DFT results

[DFT-r2SCAN] NaPd3Ge2 [Imma], (121)-oriented surface: E_vac − EF = 4.30 eV
[r2SCAN+rVV10] LaAlSi [I41md]: B0 = 84 GPa
[DFT-HSE06] Bi14Mo5O36 [C2]: magnetic moment per atom = 0.00 Bohr magnetons per atom
[r2SCAN+rVV10] BiNb2S4 [Imm2], (010)-oriented surface: E_vac − EF = 4.39 eV
[HSE06 with spin-orbit coupling] In2GaAl14Sb17 [Cm]: Eg(HSE06) − Eg(HSE06+SOC) = 0.11 eV
[DFT-r2SCAN] ZrNi3Zn9 [C2/m], (001) surface, no spin: E_vac − EF = 4.18 eV
[DFT-r2SCAN] cubic perovskite strontium chromite, neutral oxygen vacancy (V_{O}), O-rich: defect formation enthalpy ΔHf = 2.26 eV
[r2SCAN+rVV10] beta-dialuminum tritelluride, (001)-oriented surface: E_vac − E_VBM = 5.23 eV